Computed values

## Ta2NbP3 (space group P-62m), under 4 GPa
PBEsol results
density of states at the Fermi level: 0.379 states/eV per atom

## NiSi2 (space group Fm-3m)
WC results
density of states at the Fermi level: 0.294 states/eV per atom
mean Fermi velocity: 6.690 10⁵ m/s

## Ta2MoGa (space group Fm-3m)
LDA results
density of states at the Fermi level: 1.312 states/eV per atom
mean Fermi velocity: 2.848 10⁵ m/s

## Mg2LiIr3In2 (space group P-4m2)
r²SCAN+rVV10 results
density of states at the Fermi level: 0.238 states/eV per atom

## Al3In (space group I4/mmm)
PBE results
density of states at the Fermi level: 0.449 states/eV per atom
mean Fermi velocity: 14.14 10⁵ m/s

## Bi2Te3-type In2Te3
LDA results
density of states at the Fermi level: 0.255 states/eV per atom

## ZrTa3C4 (space group Pmmm)
PBE results
remark: doubtful: the k-mesh, or the interpolation on it, may be too coarse
density of states at the Fermi level: 0.356 states/eV per atom

## Co2Cu2InAl (space group P-6m2)
LDA (VWN) results
density of states at the Fermi level: 0.646 states/eV per atom
spin polarisation near the Fermi level: -33.23 %
largest spin moment on one atom: 0.931 μB